With B3PW91, we obtain for TlC$_4$O$_2$F$_2$ in No. 2 ([010] axis strained uniaxially by -0.75%) a calculated smallest direct gap of 4.389 eV.
Calculations on ZnMgCo$_4$Hf$_2$ in No. 38 with PET-OMat-S (machine-learned potential) (remark: without LO-TO splitting) yield a highest zone-center phonon of 338 cm-1.
Calculations on Zn$_2$PbSrO$_2$S$_2$ in No. 156 ([11$\bar{2}$0] axis strained uniaxially by +2.4%) with r2SCAN+rVV10 yield an onset of strong absorption (10 per μm) of 3.370 eV, a reflectance at 589 nm of 19.45 %, a refractive index at 589 nm of 2.578, an extinction coefficient at 589 nm of 0.000, a refractive index at 193 nm of 2.307 and an extinction coefficient at 193 nm of 1.355.
With OFR2, we obtain for Ir$_3$Si in No. 140 ((110) plane strained biaxially by -3%, remaining dimensions unchanged) a calculated band gap of 0.00 eV.
With HSE06, we obtain for ZrCaO$_3$ in No. 38 an onset of strong absorption (10 per μm) of 6.295 eV, a reflectance at 589 nm of 9.901 %, a refractive index at 589 nm of 1.918, an extinction coefficient at 589 nm of 0.000, a refractive index at 193 nm of 2.604 and an extinction coefficient at 193 nm of 0.201. Experimentally, ZrCaO3 (orthorhombic perovskite, Pnma) has a refractive index of 2.05 (at 589 nm, least principal value).
Calculations on Pd2AgSb in P4/mmm with optPBE-vdW yield a formation energy of -0.21 eV/atom.
Calculations on CoPd4In3 in P2/m (+1.6% biaxial strain in the (001) plane, other dimensions held) with HSE12 yield a magnetic moment of 0.00 μB/atom.
With PBEsol, we obtain for CO2 in P21/c a mean distance from the C site to its 4 nearest neighbours of 1.394 Å.
With PET-OMat-S (machine-learned potential), we obtain for Fe2Ni9As in P4/mmm a volume of 11.2 Å³/atom.
With PET-MAD-S 1.6 (machine-learned potential), we obtain for Ga$_2$Ag$_2$Se$_3$S in No. 42 a lowest optical phonon at the zone centre (negative if imaginary) of -57.68 cm⁻¹.
Calculations on Ta$_4$BaC$_6$ in No. 123 (+2% strain along [110], no Poisson relaxation) with PBEsol yield a density of states within about 0.4 eV of the Fermi level of 0.552 states/eV per atom, an energy relative to the unstrained cell of 4.320 meV/atom and a uniaxial stress, positive in tension of 4.822 GPa.
Calculations on CuRb$_2$Br$_7$ in No. 139 with r2SCAN yield an electron effective mass of 0.27 m_e.